Task: estimate the r²SCAN+rVV10 result for the etch step (*Si)2(*SiH)Si• + CF4(g) → (*Si)2(*SiH)SiF + CF3(g) (the dangling bond taking F from CF4) on H-terminated Si(100)-(2×1) (one H per dimer atom) (1.18 nm² surface cell).
Answer: Si-F distance at the transition state (a bond that the reaction forms) 2.03 Å, scissile F–C bond length in the transition structure 1.70 angstrom and lower limit of the transition-state imaginary vibrational frequency 682 cm-1